DFT results

gas-phase dissociative electron attachment e⁻ + MgCpBr → MgBr⁻ + Cp by PBE0-D3(BJ)//ωB97X-D3(BJ) (remark: not checked against measurements) -> thermochemical threshold at 0 K 1.88 eV